First-principles data

AgCoCrF6 (space group P-31c)
functional: r²SCAN+U and HSE06
electronic permittivity: 2.39
ionic permittivity: 3.09
refractive index: 1.55
birefringence: 0.055
reflectance below the gap: 0.046
electronic polarisability: 9.38 Å³ per formula unit